Computed values

Crystal & Space group & Case & Functional & Remark & Result \\
\hline
monoclinic HfO2 & P21/c & Si on Hf's site, net spin 0 μB at charge 0 and 1 μB at charge -1, in a metastable form at charge 0 & r2SCAN & one vibration describes it poorly; the host also self-traps holes; such values missed their lab check & PL band width W(0 K) for hole capture by the -1 state 0.42 eV \\
diamond cubic elemental silicon & Fd-3m & lattice vacancy paired with a sulfur substitutional (V_Si–S_Si), total spin moment of 1 μB in the +1 charge state and 0 μB in the 0 charge state & r2SCAN & the spin is unsure; a lower electronic state was found; such values missed their lab check & PL band width W(0 K) for hole capture by the 0 state 0.08 eV \\